First-principles data

Within G0W0@ωB97X-D3(BJ)//ωB97X-D3(BJ), gaseous Cr(CO)4(PF3) (name: tetracarbonyl(trifluorophosphine)chromium) (remark: not checked against measurements) is found to have an IE of occupied level 7, numbered from the top with degenerate levels merged of 15.4 eV, an IE of occupied level 8, numbered from the top with degenerate levels merged of 15.9 eV, an IE of occupied level 9, numbered from the top with degenerate levels merged of 16.1 eV, an IE of occupied level 10, numbered from the top with degenerate levels merged of 16.1 eV, an IE of occupied level 11, numbered from the top with degenerate levels merged of 16.5 eV and an IE of occupied level 12, numbered from the top with degenerate levels merged of 17.5 eV.

the reaction Si2Cl6* → 2 SiCl3* on Ni/Si-terminated NiSi(111) precovered with 2.6 PF3 per nm² (1.16 nm² cell) was studied in r2SCAN+rVV10//rev-vdW-DF2 (remark: the same calculation in rev-vdW-DF2 missed its lab check on clean surfaces' barriers; only an estimate, as no saddle converged; further bonds break past the saddle), where its activation barrier relative to the adsorbed reactant equals 1.35 eV and its TS energy vs. gas-phase reactant equals 0.82 eV.

An O atom (bonded to 4 In; 3.35 Å from the defect) at an O vacancy (charge +2; the missing O was bonded to 2 In and 1 Ga; nearest metals Ga at 2.1 Å, In at 2.5 Å, In at 2.7 Å, In at 3.1 Å and In at 3.2 Å) in amorphous In-Ga oxide (In:Ga = 3:1) was studied in LAK on r2SCAN geometries (remark: such values missed their lab check; a learned potential made the glass; the sign means little, as η is near 1), where its ¹⁷O quadrupole coupling constant (C_Q) equals -1.00 MHz.

Within RPBE, a Si dangling bond (backed by two Si and one Ge, a centre of the Pb family) near the interface of SiO2 on strained Si0.5Ge0.5(001), lattice-matched in-plane to Si (0.9 Å into the Si0.5Ge0.5 from interface 1, total charge 0, reaction: Si-H + H2O → Si-OH + H2) (remark: one path at one site in one model; the reactants have a lower arrangement; not checked against measurements) is found to have an initial-state energy relative to the isolated neutral passivated site and gas-phase H2O of 0.66 eV.